DFT-HSE06 run on hexagonal C3Ca3IrN3 (space group P63/m) finished: calculated energy band gap = 1.43 eV
DFT-HSE06 run on tetragonal AlGeLiS4 (space group I-4) finished: calculated energy band gap = 3.83 eV
GW (G0W0@r2SCAN) run on orthorhombic strontium gallium sulfide (SrGa2S4) (space group Cccm) finished: calculated energy band gap = 4.59 eV; vs experiment: SrGa2S4 (orthorhombic, Fddd): band gap 4.4 eV
DFT-HSE06 run on tetragonal As2Ba2OSr2 (space group I4/mmm) finished: calculated energy band gap = 1.19 eV
DFT-HSE06 run on hexagonal Ca5FP3 (space group P63/mcm) finished: calculated energy band gap = 1.33 eV
DFT-HSE06 run on tetragonal Cl2CsF8Rb (space group I-4) finished: calculated energy band gap = 5.29 eV
DFT-HSE06 run on alluaudite-type Fe3Na2O12P3 finished: calculated energy band gap = 1.09 eV
DFT-r2SCAN run on Au2AgIn (space group Fm-3m) finished: calculated energy band gap = 0.00 eV
DFT-r2SCAN run on Ca6RhAg2 (space group P-62m) finished: calculated energy band gap = 0.00 eV
r2SCAN+rVV10 run on VO(PO4) (space group C2/m) finished: calculated energy band gap = 2.04 eV
DFT-HSE06 run on tetragonal sodium silver rhodium fluoride (NaAgRhF6) (space group P42nm) finished: calculated energy band gap = 0.80 eV
DFT-HSE06 run on monoclinic B2CuO6Pb2 (space group P21/c) finished: calculated energy band gap = 3.57 eV